Simulation summary

## bare (-111) surface of monoclinic HfO2, surface Hf atom (bonded to 6 O, and to O of the adsorbate; 1.3 Å below the adsorbate-free surface's top heavy atom; one of 2 alike) beside intact adsorbed acetic acid, coverage 0.76 per nm²
r²SCAN on r²SCAN+rVV10 geometries results
remark: at best metastable, as a reacted form is lower
Bader effective charge of hafnium in the ground state: 2.67 e
atoms-in-molecules (AIM) charge on Hf with the core vacancy present and its charge counted: 2.80 e
peak-to-peak variation of the initial-state hafnium 4f7/2 shift among like atoms: 0.19 eV